Simulation summary

| Formula | Symmetry | Functional | Remark | Computed band gap [eV] |
|---|---|---|---|---|
| TmBi2O4Cl | No. 123 | GW (G₀W₀@r2SCAN) | 4f levels left out | 3.0 |
| BaSn2O3 | C2/m | HSE06 | - | 0.7 |
| C12H4F6 | No. 15 | HSE06 | - | 4.8 |
| BaCa2F7 | No. 12 | HSE06 | - | 1.4 |
| SrPdAg4 | F-43m | r²SCAN | - | 0.0 |
| CoU2O6 | No. 150 | HSE06 | - | 3.6 |
| C14H15ClN4O | P-1 | HSE06 | - | 4.0 |
| Y2Nb2C3 | No. 12 | r²SCAN | - | 0.0 |